| compound | functional | remark | result |
|---|---|---|---|
| tetragonal silver indium selenide (101)/chalcopyrite silver aluminum telluride (101), lattice match 2 | r²SCAN+rVV10 with HSE06 band edges | not checked against measurements | VBO (AgInSe2 − AgAlTe2) -0.33 eV; CBO (AgInSe2 − AgAlTe2) -1.41 eV |
| Ti3Pt–c-BN (001) interface | r²SCAN with HSE06 band edges | this method failed its lab check | n-type Schottky barrier 3.39 eV; p-type Schottky barrier 2.40 eV |